First-principles data

When HfZrNb3CN4 (Imm2) (-2% biaxial strain in the (001) plane) is calculated with DFT-PBE, the a is 3.116 Å, the unit-cell parameter b is 4.374 Å, the c lattice constant is 16.39 Å, the D_calc is 9.164 g/cc, the mean nearest-neighbor separation is 2.190 Å and the minimum first-shell coordination distance d_min of C is 2.187 Å. When SiGe (Imm2) (+1.6% uniaxial strain along [100]) is calculated with PET-MAD-S 1.6 (machine-learned potential), the volume per atom is 21.6 Å3/atom. We ran DFT-r2SCAN on a freestanding sheet of ScGe₂SbS₅ (+2% uniaxial strain along a shortest lattice vector, other dimensions held) (remark: doubtful) and found that its conduction band minimum below the vacuum level is 5.65 eV. We ran RPBE on CSi₅ (P3m1) and found that its calculated band gap is 0.00 eV. We ran DFT-PBE on L10 NiFe (P4/mmm) (started as Cmmm) (remark: doubtful: it includes the strain energy of another functional's geometry) and found that its ΔE relative to the CsCl-type structure is -148.2 meV per atom. When As₂SeTe₂ (C2/m) (on the lattice of Sb2SeTe2) is calculated with DFT (LDA) (remark: doubtful), the near-Fermi-level density of states (DOS, window half-width ≈ 0.2 eV) is 0.158 states/eV per atom. We ran DFT-PBEsol on Ge₂SSe₃ (C2) (+2.4% biaxial strain in the (001) plane, other dimensions held) (remark: doubtful) and found that its hole effective mass mh* harmonically averaged over directions is 0.492 m₀. We ran LAK on FeTaO2S2 (P2/m) (on the lattice of FeTaO2Se2) and found that its near-Fermi-level density of states (DOS, window half-width ≈ 0.4 eV) is 0.230 states/eV per atom and its largest local spin magnetic moment μ_spin is 3.639 Bohr magnetons.